According to a collision-limit estimate on ωB97M-V//PBE0-D3(BJ), the gas-phase reaction As(vinyl)3 → As(vinyl)2 + vinyl (remark: not checked against measurements) has a log10 of an upper bound on the high-pressure rate constant in s⁻¹ at 200 °C of -12.0, a log10 of an upper bound on the high-pressure rate constant in s⁻¹ at 300 °C of -6.6 and a log10 of an upper bound on the high-pressure rate constant in s⁻¹ at 400 °C of -2.8.